{"formula": "IrO2", "sg": "P42/mnm", "case": "Si in solid solution, rich limits from the elemental reference phases or the onset of spontaneous vacancy formation, neglecting secondary compound phases", "xc": "optB86b-vdW on r²SCAN geometries", "remark": "the same calculation in r2SCAN missed its lab check", "activation energy for Ir-vacancy-mediated diffusion at equilibrium under Ir-rich conditions, referenced to the most stable site [eV]": 7.08, "equilibrium activation energy Q for diffusion via Ir vacancies in the O-rich limit, measured from its lowest-energy site [eV]": 4.25}
{"formula": "IrSi", "sg": "Pnma", "case": "Y in solid solution, rich limits from the elemental reference phases or the onset of spontaneous vacancy formation, neglecting secondary compound phases", "xc": "optB86b-vdW on r²SCAN geometries", "remark": "the same calculation in r2SCAN missed its lab check; this route is in doubt", "activation energy for Ir-vacancy-mediated diffusion at equilibrium under Ir-rich conditions, referenced to the most stable site [eV]": 3.95, "equilibrium activation energy Q for diffusion via Ir vacancies in the Si-rich limit, measured from its lowest-energy site [eV]": 2.06}